crystal & symmetry & case & theory & remark & result \\
\hline
V2Sn3S6Se4 & P3m1 & - & PBEsol+DMFT & - & calculated band gap 0.0 eV \\
GeSi4C2 & R3m & +1.5% biaxial strain in the (0001) plane & r2SCAN & - & calculated band gap 0.0 eV \\
Mn3Co & P63/mmc & at 2 GPa & r2SCAN & - & bulk modulus 314 GPa \\
MoFeIr$_{2}$ & No. 123 & - & MACE-MPA-0 (machine-learned potential) & without LO-TO splitting & highest zone-center phonon 205 cm-1 \\
Al$_{2}$In$_{2}$NPAs$_{2}$ & No. 38 & - & PBEsol & - & volume 21 Å³/atom \\
SnPt4S10 & C2/m & at 6 GPa & rev-vdW-DF2 & - & calculated band gap 0.0 eV \\
Co$_{3}$Pt$_{2}$PdNi$_{2}$ & No. 47 & - & EAM (force field) & without LO-TO splitting & highest zone-center phonon 271 cm-1 \\
CsLaSTe & No. 160 & -1.2% biaxial strain parallel to (0001) & N12 & - & energy relative to the unstrained cell 2.375 meV/atom; mean in-plane stress, positive in tension -0.755 GPa \\